First-principles data

PBEsol run on Ta8W (I4/mmm) finished: lowest zone-centre optic mode frequency (negative when imaginary) = 81.75 cm⁻¹
HSE06 run on Cd6SSe3Te2 (Cm), neutral vacant Te site (site 2 of 2), 24 atoms per supercell finished: calculated largest gap near EF = 1.404 eV, calculated highest occupied to lowest unoccupied eigenvalue gap = 1.404 eV